Calculated properties

## *CH<sub>3</sub>OH → *CH<sub>2</sub>OH + *H on CH<sub>2</sub>CHCHCH<sub>2</sub>*-precovered Mo(110), 1.8 CH<sub>2</sub>CHCHCH<sub>2</sub>* nm⁻², 1.12 nm² surface supercell
harmonic transition-state theory on r²SCAN+rVV10//rev-vdW-DF2 results
remark: the same calculation in rev-vdW-DF2 missed its lab check on clean surfaces' barriers; the layer has a lower arrangement that the search missed
log10 k<sub>fwd</sub> (s⁻¹) at 200 °C: 5.6
log10 k<sub>fwd</sub> (s⁻¹) at 300 °C: 6.7
log10 k<sub>fwd</sub> (s⁻¹) at 400 °C: 7.5
300 °C reverse rate constant per site at unit coverages, log10(k/s⁻¹): -1.6

## protolytic elimination of HCl from PtCl2(CO)2 + H2O2 to form Pt(OOH)Cl(CO)2 in the gas phase
r²SCAN-D4//ωB97X-D3(BJ) results
remark: the same calculation in ωB97M-V missed its lab check on activation energies
ΔH‡(298 K) relative to separated reactants on the singlet surface: 53.4 kJ/mol

## initially clean Ta(110) after adsorption of 6.5 Cl atoms per nm², reaction 1/2 Cl2(g) → Cl(surface), surface unit cell of 0.92 nm²
RPBE//r²SCAN+rVV10 results
remark: r2SCAN+rVV10 missed its lab check
average reaction energy from zero to this coverage: -2.80 eV
coverage-averaged reaction energy, 4.3 nm⁻² → this coverage: -2.63 eV

## otherwise H-terminated diamond(001)-(2×1) surface, reaction H(g) + F* → HF(g) (abstraction by a radical) at a surface C atom, neighbouring C atom carrying H, lateral cell area 1.01 nm²
ωB97M-V//r²SCAN+rVV10 with a CCSD(T) cluster correction results
remark: r2SCAN+rVV10 missed its lab check on barriers
activation barrier relative to the adsorbed state: 1.28 eV
E<sub>TS</sub> relative to separated reactants: 1.28 eV
reverse barrier from the adsorbed products: 2.33 eV
overall activation energy, largest rise from any state to a later one, with desorption included: 1.28 eV

## non-crystalline In-Zn oxide of metal composition In:Zn = 1:2, O atom (neighbours Zn at 2.03 Å (which has 4 O), In at 2.09 Å (4 O), In at 2.11 Å (5 O); 2.53 Å from the defect) at an O vacancy holding one H (charge +1; as H on metal; the missing O was bonded to 2 In and 1 Zn; nearest metals Zn at 1.8 Å, In at 2.0 Å, In at 2.3 Å, In at 3.2 Å and Zn at 3.5 Å)
HSE06 on r²SCAN geometries results
remark: such values missed their lab check; a learned potential made the glass; the sign means little, as η is near 1
NQCC C_Q for ¹⁷O: -5.77 MHz
EFG asymmetry parameter η: 0.89

## A-type lanthanum sesquioxide, complex formed by La-site Sr and La-site Al (Sr<sub>La</sub>–Al<sub>La</sub>), charge -1, C1 but nearly Cs symmetry, local vibrational mode: the 3rd highest of 4
r2SCAN meta-GGA results
remark: its lab check passed, but had no case like this
vibrational frequency in the harmonic approximation: 661 cm^-1

## amorphous Ga-Zn oxide (Ga:Zn = 2:1), Ga atom (bonded to 6 O; to 4 O without the defect; 2.66 Å from the defect) at interstitial H (charge -1; as a hydroxyl; nearest metals Ga at 2.5 Å, Ga at 2.7 Å, Ga at 3.1 Å, Ga at 3.3 Å and Ga at 3.3 Å)
r2SCAN meta-GGA results
remark: not checked against measurements; a learned potential made the glass; metals trap two of the electrons; includes a lasting rearrangement of the glass; without the cell's charged background, about 0.2 eV higher per unit of positive charge; with the core hole its sign may differ
initial-state chemical shift of the Ga 1s binding energy from its mean in the defect-free film: 0.12 eV
initial-state Ga 1s core-level shift (CLS) from the same atom's binding energy in the pristine structure: -0.64 eV

## clean Ru(10-10), ordered monolayer of the carboxylic acid C13H26O2 (R-COOH → RCOO* + ½ H2, R = dodecyl)
rev-vdW-DF2 results
remark: not checked against measurements; a small difference, which magnifies errors
reaction energy per additional molecule as coverage goes from 3.49 to 4.36 nm⁻² (negative if favourable): -3.1 eV

## amorphous Al2O3 on amorphous InGa3Zn2O8, interstitial H (charge +1; 0.9 Å into the amorphous InGa3Zn2O8 from the interface; nearest its centre are H at 0.0 Å, O at 1.0 Å and O at 1.9 Å) in a stack
PBEsol on HSE06 geometries results
remark: atoms' shifts narrowly missed their lab check; one small model of the interface
change in O 1s binding energy on introducing the defect (initial-state model, single atom, higher in value of 2 kinds of site 3.2 Å from the defect centre): 0.23 eV
defect-induced initial-state O 1s core-level shift for one atom 3.4 Å from the defect center: 0.23 eV
defect-induced initial-state O 1s core-level shift for one atom 3.5 Å from the defect center: 0.21 eV

## gaseous CrCp(CO)(NO), name: carbonyl(cyclopentadienyl)(nitrosyl)chromium
ωB97X-D3(BJ) results
min. Cr-C distance (centre to ligand): 1.981 angstrom
longest Cr(center)–C(ligand) distance: 2.265 angstrom
R_Cr–N: 1.739 angstrom
angle subtended at Cr by C and the cyclopentadienyl ring centre: 134 °
C–Cr–N angle: 89 °
∠Cp–Cr–N: 136 °

## Hf(NH)Br<sub>4</sub> + H → Hf(NH)Br<sub>3</sub> + HBr reaction with all species adsorbed on Hf/N-terminated HfN(100)
RPBE//rev-vdW-DF2 results
remark: a much lower path may exist; the path's real top is probably higher; only an estimate, as no saddle converged; a reactant or product has no intact minimum
activation energy relative to the separately adsorbed reactants: 2.38 eV

## clean Cu(111), O atom (bonded to 3 Cu of the surface) of the adsorbed product of the step OH* → O* + H* (earlier: OH is adsorbed alone), θ = 1.14 nm⁻²
r²SCAN ΔSCF on r²SCAN+rVV10 geometries results
remark: not checked against measurements; the product may have lower forms
O 1s BE shift from O with 2 bonded H neighbors in H<sub>2</sub>O vapor (WF of the adsorbate-free surface added): -6.41 eV
initial-state O 1s binding energy shift (vs. O bound to 2 H in gaseous H<sub>2</sub>O, work function of the adsorbate-free surface added): 0.12 eV
final-state (FS) term of the O 1s CLS (ref. O bound to 2 H in H<sub>2</sub>O gas, adsorbate-free surface WF added): -6.53 eV